First-principles data

## Sr₂AlTaO₆ (strontium aluminum tantalate) in P4/mmm, no. 123, +1.2% shear strain between [001] and [100]
DFT (PBE) results
remark: doubtful
mean electron mass: 0.42 m_e

## Zn₄Si₃GeN₈ in P1, no. 1
LAK results
mean electron mass: 0.32 m_e

## Y₃Au₃Sb₄ (yttrium gold antimonide) in I4̄3d, no. 220, -1.2% biaxial strain in the (001) plane
r2SCAN meta-GGA results
mean electron mass: 0.26 m_e

## HfZrS₄ (hafnium zirconium sulfide) in P2/m, no. 10, -2% biaxial strain in the (100) plane
PBE+D3(BJ) results
remark: doubtful
mean electron mass: 0.45 m_e

## trigonal GST-225, +2% uniaxial strain along [11-20], other dimensions held
r2SCAN meta-GGA results
remark: doubtful: the gap is so narrow that the bands may be inverted
mean electron mass: 0.10 m_e

## Sc₂ZrO₅ (scandium zirconium oxide) in Cmc2₁, no. 36
DFT (PBE) results
mean electron mass: 1.70 m_e

## Cs4SnTeS3 in Imm2, Cm order with 33% unlike pairs
DFT-LDA results
mean electron mass: 0.52 m_e

## Li2TaNbO6 in C2
DFT (PBE) results
remark: doubtful
mean electron mass: 4.09 m_e

## ScBa₂NbO₆ (scandium barium niobium oxide) in Amm2, no. 38
DFT (PBE) results
remark: doubtful
mean electron mass: 1.65 m_e

## Li4NCl in R-3m, -2% biaxial strain in the (0001) plane
WC results
mean electron mass: 0.42 m_e

## NaAgO (sodium silver oxide) in I4/mmm, no. 139
DFT (PBEsol) results
mean electron mass: 0.53 m_e

## ZrTiO4 in P2/c
DFT (PBEsol) results
mean electron mass: 0.68 m_e

## Pb₃Zr₂O₇ (lead zirconium oxide) in I4/mmm, no. 139
LAK results
mean electron mass: 0.45 m_e

## zinc-blende boron arsenide
DFT (PBEsol) results
mean electron mass: 0.29 m_e

## ZrPI, two-dimensional crystal, +3% biaxial strain in its plane
DFT (PBEsol) results
mean electron mass: 0.65 m_e

## CsMnCl₃ (cesium manganese trichloride) in R3̄m, no. 166, +3% uniaxial strain along [1-100], other dimensions held
DFT (PBEsol) results
remark: not the ground state
mean electron mass: 1.49 m_e

## Al8AsPSb6 in Amm2, +1.8% shear strain between [001] and [100]
r2SCAN meta-GGA results
mean electron mass: 0.24 m_e

## Ba2ZrTiO6 in P4/mmm, +1% uniaxial strain along [001]
r2SCAN+rVV10 results
mean electron mass: 0.73 m_e

## lithium niobite (LiNbO₂), +2% biaxial strain in the (0001) plane
r2SCAN meta-GGA results
mean electron mass: 1.52 m_e

## MgPbO₂ (magnesium lead oxide) in P4mm, no. 99
DFT (PBEsol) results
mean electron mass: 0.63 m_e

## TlCu₃HfSe₄ (thallium copper hafnium selenide) in P4̄3m, no. 215
revPBE results
remark: doubtful
mean electron mass: 0.50 m_e

## YSc₂AlN₄ (yttrium scandium aluminum nitride) in I4/mmm, no. 139
r2SCAN+D3(BJ) results
mean electron mass: 0.29 m_e

## Pb₄Ge₂Se₄TeS in Amm2, no. 38
DFT (PBEsol) results
mean electron mass: 0.39 m_e

## AuSi₂N₃ in Cmc2₁, no. 36, +2.4% biaxial strain in the (100) plane, other dimensions held
DFT (PBEsol) results
mean electron mass: 0.98 m_e

## Zn₂STe in P3m1, no. 156, +2.25% shear strain between [1-100] and [11-20]
RPBE+D3 results
mean electron mass: 0.12 m_e

## ScAlN₂ (scandium aluminum nitride) in P4/mmm, no. 123
WC results
mean electron mass: 0.21 m_e

## low clinoenstatite magnesium metasilicate, -0.8% biaxial strain in the (010) plane
mBJ results
mean electron mass: 0.50 m_e

## MgZnSe₂ (magnesium zinc selenide) in P3m1, no. 156
DFT (PBEsol) results
mean electron mass: 0.13 m_e

## Pb2ZrSnSe6 in Cm
DFT (PBEsol) results
mean electron mass: 0.51 m_e

## AlP in Pa-3
DFT-LDA results
mean electron mass: 0.19 m_e

## Al₅GaN₆ (aluminum gallium nitride) in P4/mmm, no. 123, on the lattice of Al5InN6
r2SCAN meta-GGA results
mean electron mass: 0.49 m_e

## Ba₃CaBr₈ (barium calcium bromide) in Pm3̄m, no. 221
DFT-LDA results
mean electron mass: 0.44 m_e